Simulation summary

When Ca₂Al₂Te₅ (space group P3̄m1) (+1.6% equibiaxial strain in (0001), other strain components zero) is calculated with PET-OMAD-S+D3(BJ) (machine-learned potential), the energy relative to the unstrained cell is 4.067 meV/atom and the mean in-plane stress, positive in tension is 1.284 GPa.
We ran PET-OMat-S (machine-learned potential) on NaLa2TaO6 (space group P21/c) (+1.5% shear strain between [010] and [001]) and found that its energy relative to the unstrained cell is 0.575 meV/atom and its shear stress is 0.870 GPa.
When Hf₃B₂N (space group P3̄m1) (uniaxial [0001] strain of +2.4%, laterally clamped) is calculated with PET-OMat-S (machine-learned potential), the energy relative to the unstrained cell is 7.194 meV/atom and the uniaxial stress, positive in tension is 7.123 GPa.
We ran PET-OMAD-S (machine-learned potential) on spinel zinc gallate (+1.5% equibiaxial strain in (001), other strain components zero) and found that its energy relative to the unstrained cell is 5.487 meV/atom and its mean in-plane stress, positive in tension is 5.452 GPa.
When InGa4P4Sb (space group Imm2) (-1% biaxial strain in the (001) plane) is calculated with GFN1-xTB (tight binding), the energy relative to the unstrained cell is 1.469 meV/atom and the mean in-plane stress, positive in tension is -0.995 GPa.
We ran MACE-MPA-0+D3(BJ) (machine-learned potential) on SrCu2O2 (space group I41/amd) (+3% biaxial strain in the (100) plane, other dimensions held) and found that its energy relative to the unstrained cell is 16.68 meV/atom and its mean in-plane stress, positive in tension is 5.523 GPa.
We ran rVV10 on C₇H₈N₄S (space group P2₁) (under biaxial strain of -3% in the (001) plane) and found that its energy relative to the unstrained cell is 1.741 meV/atom and its mean in-plane stress, positive in tension is -1.090 GPa.
We ran SevenNet-0 (machine-learned potential) on ordered Ge₀.₅Si₃.₅C (space group R3m) (-1.5% equibiaxial strain in (112̄0), other strain components zero) and found that its energy relative to the unstrained cell is 6.322 meV/atom and its mean in-plane stress, positive in tension is -4.299 GPa.
When In₃AlP₂Sb₂ (space group P3m1) (under biaxial strain of +0.5% in the (101̄0) plane) is calculated with DFT-r2SCAN, the energy relative to the unstrained cell is 0.406 meV/atom and the mean in-plane stress, positive in tension is 0.496 GPa.
We ran DFT-PBEsol on Mn2Ga2Si (space group P-3m1) (-3% biaxial strain in the (0001) plane, other dimensions held) and found that its energy relative to the unstrained cell is 30.70 meV/atom and its mean in-plane stress, positive in tension is -12.69 GPa.
We ran DFT-r2SCAN on Mg₆SeS₂Te₃ (space group P31m) (under biaxial strain of +1% in the (0001) plane) and found that its energy relative to the unstrained cell is 1.311 meV/atom and its mean in-plane stress, positive in tension is 0.756 GPa.
When Li₉BiSb₂ (space group Immm) (under biaxial strain of -1.5% in the (001) plane) is calculated with SevenNet-l3i5 (machine-learned potential), the energy relative to the unstrained cell is 1.994 meV/atom and the mean in-plane stress, positive in tension is -1.213 GPa.
We ran Stillinger-Weber (force field) on ZnS (space group P63mc) (-1.2% uniaxial strain along [11-20]) and found that its energy relative to the unstrained cell is 0.614 meV/atom and its uniaxial stress, positive in tension is -0.844 GPa.
When MoCo4Al5 (space group P4/mmm) (+2.4% biaxial strain in the (001) plane) is calculated with PET-OMat-S (machine-learned potential), the energy relative to the unstrained cell is 9.293 meV/atom and the mean in-plane stress, positive in tension is 5.171 GPa.
When Ba₂Pt₄GeSb₃ (space group P4̄m2) (under biaxial strain of +1.6% in the (110) plane) is calculated with DFT-r2SCAN, the energy relative to the unstrained cell is 4.173 meV/atom and the mean in-plane stress, positive in tension is 1.810 GPa.
We ran PET-MAD-S 1.6 (machine-learned potential) on Hf₃TiCr₂Si₄ (space group Amm2) (-1% uniaxial deformation along [100]) and found that its energy relative to the unstrained cell is 0.909 meV/atom and its uniaxial stress, positive in tension is -1.830 GPa.
When ordered Si₀.₅Ge₀.₅ (space group P6̄m2) (under biaxial strain of -1.5% in the (101̄0) plane) is calculated with PET-MAD-S 1.6 (machine-learned potential), the energy relative to the unstrained cell is 4.823 meV/atom and the mean in-plane stress, positive in tension is -2.534 GPa.
When ordered InAs₀.₅P₀.₅ (space group P4/mmm) (sheared by +0.75% between the [001] and [110] axes) is calculated with GFN1-xTB (tight binding), the energy relative to the unstrained cell is 0.030 meV/atom and the shear stress is 0.071 GPa.
When Sb₂Se₂Te (space group R3m) (sheared by +1.5% between the [112̄0] and [11̄00] axes) is calculated with rev-vdW-DF2, the energy relative to the unstrained cell is 0.625 meV/atom and the shear stress is 0.463 GPa.
When Cu2ZnGa2S5 (space group Cm) (+2.4% biaxial strain in the (010) plane, other dimensions held) is calculated with DFT-PBEsol, the energy relative to the unstrained cell is 12.08 meV/atom and the mean in-plane stress, positive in tension is 4.292 GPa.
We ran PET-OMAD-S (machine-learned potential) on trilithium arsenate (space group P4̄3n) (under biaxial strain of -3% in the (001) plane) and found that its energy relative to the unstrained cell is 8.525 meV/atom and its mean in-plane stress, positive in tension is -4.783 GPa.
We ran DFT-PBEsol on K₂CeAg₂S₄ (space group C2/m) (-3% uniaxial deformation along [001]) and found that its energy relative to the unstrained cell is 3.608 meV/atom and its uniaxial stress, positive in tension is -1.490 GPa.
When TiNbN₂ (space group P4/mmm) (under biaxial strain of -0.8% in the (001) plane) is calculated with mBEEF (remark: doubtful), the energy relative to the unstrained cell is 3.012 meV/atom.
We ran DFT-r2SCAN on Cu2CdGeTe4 (space group I-42m) (+1.2% biaxial strain in the (001) plane) and found that its energy relative to the unstrained cell is 1.468 meV/atom and its mean in-plane stress, positive in tension is 0.714 GPa.
We ran PET-OMat-S (machine-learned potential) on ordered W₁.₅Mo₁.₅Pt (space group P4̄m2) (under biaxial strain of -1.2% in the (001) plane) and found that its energy relative to the unstrained cell is 3.164 meV/atom and its mean in-plane stress, positive in tension is -2.769 GPa.
We ran DFT-PBEsol on MgPbSnTe3 (space group P3m1) (-1.5% uniaxial strain along [0001]) and found that its energy relative to the unstrained cell is 0.735 meV/atom and its uniaxial stress, positive in tension is -0.581 GPa.
We ran DFT-PBEsol on Ag2ZnSiSe2Te2 (space group C2) (+2% uniaxial strain along [100], other dimensions held) and found that its energy relative to the unstrained cell is 2.188 meV/atom and its uniaxial stress, positive in tension is 1.531 GPa.
When A-gadolinia (sheared by +1.8% between the [112̄0] and [11̄00] axes) is calculated with rigid-ion Morse (force field), the energy relative to the unstrained cell is 0.345 meV/atom and the shear stress is 0.418 GPa.
We ran PET-OMat-S (machine-learned potential) on Ag₃P₁₁ (space group Cm) (under biaxial strain of -3% in the (001) plane) and found that its energy relative to the unstrained cell is 11.52 meV/atom and its mean in-plane stress, positive in tension is -3.034 GPa.
When TaVSi₆C₈ (space group Pm) (-3% uniaxial deformation along [100]) is calculated with MACE-MPA-0 (machine-learned potential), the energy relative to the unstrained cell is 9.328 meV/atom and the uniaxial stress, positive in tension is -8.796 GPa.
We ran rVV10 on monosilane (space group I4̄3m) (under biaxial strain of -2.4% in the (111) plane) and found that its energy relative to the unstrained cell is 0.776 meV/atom and its mean in-plane stress, positive in tension is -0.439 GPa.
We ran r2SCAN+D3(BJ) on Si₂C₃ (space group Imma) (+2.4% equibiaxial strain in (010), other strain components zero) and found that its energy relative to the unstrained cell is 23.99 meV/atom and its mean in-plane stress, positive in tension is 13.88 GPa.